| Crystal | Symmetry | Method | Computed E_g [eV] | experimental value |
|---|---|---|---|---|
| rhombohedral Tl3SbS3 | R3m, no. 160 | GW (G0W0 from PBEsol) | 1.68 | band gap 1.48 eV (direct) |